Computed values

| crystal | space group | theory | remark | formation enthalpy [eV/atom] |
|---|---|---|---|---|
| HfV4Se10 | P-3m1 | GGA-PBEsol | doubtful: it includes the strain energy of another functional's geometry | -0.79 |